First-principles data

Q: What does PBEsol give for rhombohedral Ga2NP (space group R3m, No. 160)?
A: The unit cell dimension a is 3.510 Å and the lattice parameter c is 17.48 Å.

Task: estimate the PBEsol result for the point defect V_Zr (q = 0) (site 1 of 2) in orthorhombic ordered Hf0.25Zr0.75N (space group Imm2, No. 44) (relative to the pure elements, supercell of 32 atoms).
Answer: defect formation energy 4.64 eV

Task: estimate the PBE result for alpha-Ga2O3 (0001) (9.0 Å thick layer) (remark: doubtful: it includes the strain energy of another functional's geometry).
Answer: surface energy per unit area 1.09 J/m²

Task: estimate the LDA result for the point defect V_Cu (q = 0) in tetragonal Cu (space group I4/mmm, No. 139) (27-atom supercell at -0.8% equibiaxial strain parallel to (001), pure elements as reservoirs) (remark: doubtful: it includes the strain energy of another functional's geometry).
Answer: defect formation energy 1.58 eV
Experiment gives Cu (Fm-3m) a vacancy formation energy of 1.18 eV (single crystal, effective enthalpy, mono- and divacancies not separated, preliminary, differential thermal expansion).

Task: estimate the PBEsol result for the (110) surface of rock-salt TiN (space group Fm-3m) (8.9 Å film).
Answer: calculated band-gap energy 0.00 eV
In the lab, bulk TiN (rock-salt (B1), Fm-3m) shows a band gap of 0 eV (a metal, no gap).

Q: What does PBE give for monoclinic ordered Mg0.25Zn0.75O (space group Cm, No. 8)?
A: The unit cell dimension a is 11.96 Å, the unit cell dimension b is 3.292 Å and the lattice parameter c is 5.677 Å.

Task: estimate the vdW-DF result for rhombohedral ordered Cs0.5Rb1.5LiInCl6 (space group R3m, No. 160).
Answer: ΔHf -1.99 eV/atom

Task: estimate the PBEsol result for monoclinic ordered In0.25Al0.25Ga0.5P (010) (space group Cm, No. 8) (5.9 Å thick layer).
Answer: E_vac − E_CBM 4.54 eV

Task: estimate the PBE result for the point defect V_C (q = 0) in rhombohedral Ti2CN (space group R-3m, No. 166) (relative to the pure elements, supercell of 28 atoms) (remark: doubtful: it includes the strain energy of another functional's geometry).
Answer: defect formation energy 0.74 eV

Task: estimate the PBE result for In substituting for Bi in Au4SnBi (space group R3) (1 in 4).
Answer: N(E) within ~0.4 eV of EF 0.346 states/eV per atom

Task: estimate the r2SCAN result for monoclinic ordered AlP0.75As0.25 (space group Cm, No. 8).
Answer: highest phonon frequency at q = 0 for the cell used in the calculation 435.3 cm^-1

Task: estimate the PBE result for B1 AlN (001) (4.0 Å thick layer).
Answer: valence band maximum below the vacuum level 4.94 eV
In the lab, AlN (P63mc) shows an ionisation energy of 9.5 eV (air-exposed epitaxial film, unchanged after sputter and anneal, synchrotron ARUPS).

Task: estimate the TPSS result for triclinic ordered Hf0.75Zr0.25O2 (space group P1, No. 1) (remark: doubtful: it includes the strain energy of another functional's geometry).
Answer: energy of mixing ΔE_mix (reference states: HfO2 and ZrO2, both in space group P21/c) 0.656 meV per atom

Task: estimate the PBE result for hcp Al (space group P6_3/mmc, No. 194) (-2.4% biaxial strain in the (0001) plane).
Answer: unit cell dimension a 2.788 Å and lattice parameter c 4.812 Å

Task: estimate the PET-OMat-S (machine-learned potential) result for hexagonal Cu2Bi2Al2S3Cl8 (space group P6_3/m, No. 176) (remark: doubtful: it includes the strain energy of another functional's geometry).
Answer: ΔHf -1.11 eV/atom

Task: estimate the r2SCAN result for a (11-20) film of Ga2AlAs3 (about 8 Å thick ({110} on the underlying cubic axes)).
Answer: valence band maximum below the vacuum level 5.41 eV

Q: What does r2SCAN give for A15 Nb3Ge (space group Pm-3n, No. 223) (remark: doubtful)?
A: The N(E) within ~0.4 eV of EF is 0.970 states/eV per atom.

Q: What does PET-MAD-S 1.6 (machine-learned potential) give for tetragonal Ge2SnN4 (space group I-42d, No. 122)?
A: The Voigt–Reuss–Hill shear modulus is 82.73 GPa, the polycrystalline Young's modulus (Hill) is 213.6 GPa, the elastic constant C11 is 249.0 GPa, the elastic constant C12 is 138.7 GPa, the elastic constant C13 is 141.4 GPa and the elastic constant C33 is 200.2 GPa.

Q: What does PBE give for the (100) surface of MgSiO3 (space group C2/m) (20.8 Å film)?
A: The mean nearest-neighbor separation is 1.786 Å, the slab thickness between the outermost nuclei is 19.73 Å and the minimum nearest-neighbour distance is 1.629 Å.

Q: What does HSE03 give for monoclinic ordered Al0.25In0.5Ga0.25N (space group Pm, No. 6)?
A: The calculated band-gap energy is 1.44 eV.

Q: What does PBEsol give for a (10-10)-oriented film of AuSn (thickness: approx. 8 Å)?
A: The WF is 4.26 eV.

Q: What does rev-vdW-DF2 give for a two-dimensional crystal of hexagonal InS (space group P6_3/mmc, No. 194) (3-layer slab)?
A: The valence band maximum below the vacuum level is 6.17 eV.

Task: estimate the LDA result for the point defect V_B (q = 0) in monoclinic AlBN2 (space group Cm, No. 8) (relative to the pure elements, supercell of 32 atoms) (remark: doubtful: it includes the strain energy of another functional's geometry).
Answer: defect formation energy 8.19 eV

Task: estimate the MS2 result for the (111) face of auricupride (AuCu3) (4.3 Å thick layer) (remark: doubtful: it includes the strain energy of another functional's geometry).
Answer: surface energy per unit area 1.43 J/m²

Q: What does SevenNet-0+D3(BJ) (machine-learned potential) give for tetragonal YScN2 (space group P4/mmm, No. 123)?
A: The elastic constant C44 is 99.48 GPa, the Poisson's ratio from the Hill-averaged bulk and shear moduli is 0.278, the longitudinal wave velocity of the polycrystalline aggregate is 8.022 km/s, the isotropic aggregate VS is 4.446 km/s and the Debye temperature derived from elastic moduli is 627.0 K.

Task: estimate the GW (G0W0@PBE) result for zinc-blende GaAs (space group F-43m, No. 216).
Answer: calculated band-gap energy 0.92 eV
When GaAs (F-43m) is measured, the band gap is 1.43 eV (zincblende).

Task: estimate the PBEsol result for I substituting for Se (next to 2 Ti and 1 Zr) in a sheet of ZrTiSe2Te2 (25% I) (remark: doubtful).
Answer: WF 4.72 eV

Task: estimate the PBE result for a sheet of HfTe5 (space group Cmcm) (1 layer).
Answer: WF 4.39 eV

Task: estimate the PBE result for rhombohedral W6Cr7 (10-11) (space group R-3m, No. 166) (12.4 Å thick layer) (remark: doubtful).
Answer: mean nearest-neighbor separation 2.458 Å, slab thickness between the outermost nuclei 11.33 Å and minimum nearest-neighbour distance 2.190 Å

Task: estimate the PBE result for the (11-20) surface of InAlPAs (space group R3m) (6.2 Å film).
Answer: E_vac − E_CBM 4.74 eV

Task: estimate the PBE result for corundum-type In2O3 (0001) (space group R-3c, No. 167) (7.4 Å thick layer).
Answer: E_vac − E_CBM 5.09 eV
When In2O3 (Ia-3) is measured, the electron affinity is 4.45 eV.

Task: estimate the r2SCAN result for the point defect H_i (q = 0) in trigonal ordered Sn0.2Si0.8C (space group P3m1, No. 156) (relative to the pure elements, supercell of 40 atoms).
Answer: defect formation energy 2.23 eV